Computed values

2H-niobium(IV) sulfide / HSE / density of states N(E) averaged over approximately EF ± 0.4 eV 0.628 states/eV per atom
Ta2WAl (P4/mmm, No. 123), V_Al^{0}, 32-atom supercell / DFT-LDA / density of states N(E) averaged over approximately EF ± 0.4 eV 0.646 states/eV per atom
PtAu11Sn12Sb12 (R3, No. 146) / r²SCAN / density of states N(E) averaged over approximately EF ± 0.4 eV 0.454 states/eV per atom
Ti3Mo2Co (P4/mmm), neutral Ti-on-Co antisite, 24-atom cell / GGA-PBEsol / density of states N(E) averaged over approximately EF ± 0.4 eV 1.137 states/eV per atom / largest atomic spin magnetic moment 0.000 Bohr magnetons
Sr2Mg5Si3 (P4mm), neutral Si vacancy (site 2 of 3), 30-atom cell / TM / density of states N(E) averaged over approximately EF ± 0.4 eV 0.292 states/eV per atom
Zr5In2Sn (I4/mcm) / HSE / density of states N(E) averaged over approximately EF ± 0.4 eV 0.837 states/eV per atom
Mo2STe3 (Pm) / rev-vdW-DF2 / density of states N(E) averaged over approximately EF ± 0.4 eV 0.377 states/eV per atom
LaNi2Al5 (Immm, No. 71), Cu_Ni, 1 of 8 replaced / HSE / density of states N(E) averaged over approximately EF ± 0.4 eV 0.270 states/eV per atom
La2Ni3PdAu3 (Cm, No. 8) / HSE / density of states N(E) averaged over approximately EF ± 0.4 eV 0.342 states/eV per atom
Ba2Pt5Si (I4mm, No. 107), Pb_Si, 1 of 4 replaced / optB88-vdW / density of states N(E) averaged over approximately EF ± 0.4 eV 0.371 states/eV per atom
Hf2RuSi2 (C2/m), Co substituting for Ru, 1 in 6 / vdW-DF3-opt2 / density of states N(E) averaged over approximately EF ± 0.4 eV 0.514 states/eV per atom
Zr3NiO (Cmcm, No. 63), Ge_Ni, 1 of 6 replaced / DFT-LDA / density of states N(E) averaged over approximately EF ± 0.4 eV 0.733 states/eV per atom
Hf3VFe8 (R3m, No. 160), Vac_Hf^{0} (next to 12 Fe, 1 Hf and 3 V), 36-atom supercell / r²SCAN (remark: doubtful) / density of states N(E) averaged over approximately EF ± 0.4 eV 0.582 states/eV per atom / DOS spin polarization near EF -19.61 % / net spin magnetisation per cell 41.03 Bohr magnetons / largest atomic spin magnetic moment 2.541 Bohr magnetons
tetraberyllium boride (P4/nmm, No. 129) / r²SCAN / density of states N(E) averaged over approximately EF ± 0.4 eV 0.079 states/eV per atom
Co7Ag5Cu2 (P3m1), Ni substituting for Co (site 1 of 7), 14.3% Ni / TASK / density of states N(E) averaged over approximately EF ± 0.4 eV 0.624 states/eV per atom / DOS spin polarization near EF -60.24 % / net spin magnetisation per cell 12.08 Bohr magnetons / largest atomic spin magnetic moment 2.024 Bohr magnetons
MgY2S3 (P-3m1), neutral S vacancy (next to 6 Y), 24-atom cell / HSE12s / density of states N(E) averaged over approximately EF ± 0.4 eV 0.298 states/eV per atom